DFT results

Task: estimate the r2SCAN+rVV10 result for the etch step (*O)3Si(CH3) + HF(g) + H2O(g) → (*O)2SiF(CH3) + *OH + H2O(g) (HF breaking the Si-O back bond, with H2O as the proton's relay) on α-cristobalite SiO$_2$ cut along the (101) plane and hydroxylated to 4.9 Q³ Si–OH groups per nm² (A$_{cell}$ = 1.63 nm²).
Answer: position of the slab's highest filled level prior to reaction, with the vacuum level set to zero -7.98 eV, E$_{LUMO}$ − E$_{vac}$ of the slab before reaction -1.35 eV, highest occupied eigenvalue of the reacted slab, referenced to the vacuum level, with no gas-phase products present -7.61 eV and bottom of the slab's unoccupied states relative to vacuum at the end of the step, with any evolved gas removed -1.28 eV

Q: What does r2SCAN+rVV10 give for the etch step (*Si)(*SiH)2Si(OH) + H2O(g) + NH3(g) → (*Si)(*SiH)Si(OH)2 + *SiH2 + NH3(g) (H2O breaking the Si-Si chain bond, with NH3 as the proton's relay) on Si(110), with one H on each top Si atom (1.25 nm² cell) (remark: its k-points omit Γ, so the gap may be too wide)?
A: The position of the slab's highest filled level prior to reaction, with the vacuum level set to zero is -5.38 eV, the E$_{LUMO}$ − E$_{vac}$ of the slab before reaction is -3.31 eV and the highest occupied eigenvalue of the reacted slab, referenced to the vacuum level, with no gas-phase products present is -5.09 eV.